Calculations on a Mo_{Ta} center (next to 6 Ir, 5 Si and 4 Ta) in Ir4Si4Ta3Zr (Pm) (1/6 substitution) with rev-vdW-DF2 (remark: doubtful: it includes the strain energy of another functional's geometry) yield an energy of substitution of 0.81 eV.

With HSE, we obtain for a neutral N vacancy (site 1 of 7) in Ga6AlN7 (Cm) (28-atom cell, from the pure elements) (remark: doubtful: it includes the strain energy of another functional's geometry) a formation energy of 4.08 eV.

Calculations on CaO5V2 (P2_1/m) with r²SCAN yield a maximum atom-resolved spin moment of 0.695 Bohr magnetons.

With r²SCAN+D3(BJ), we obtain for NiAs-type CuSn (P6_3/mmc) a DOS near E_F (about ±0.4 eV) of 0.316 states/eV per atom.

Calculations on an As_{Al}^× center (site 1 of 3) in ordered Ga0.5Al0.5As0.5Sb0.5 (P1) (36-site supercell, all Δμ = 0 relative to the elemental phases) with vdW-DF2 (remark: doubtful: it includes the strain energy of another functional's geometry) yield a formation energy of 2.39 eV.

With r²SCAN, we obtain for the (010) surface of CaMn2Bi2 (P21/m) (4.0 Å film) (remark: not the ground state) a DOS near E_F (about ±0.2 eV) of 0.493 states/eV per atom, a degree of spin polarisation around E_F of 64.77 % and a maximum atom-resolved spin moment of 4.174 Bohr magnetons.

Calculations on a V_{Pt}^× center in AgPd9Pt2 (P4/mmm) (24-site supercell, all Δμ = 0 relative to the elemental phases) with HSE (remark: doubtful: it includes the strain energy of another functional's geometry) yield a formation energy of 1.32 eV.

Calculations on Pb substituting for Na in NaAg3ZrSe4 (P-43m) (1 in 4) with HSE yield a calculated widest gap in the density of states around E_F of 2.249 eV and a calculated ε(lowest unoccupied) − ε(highest occupied) of 0.000 eV.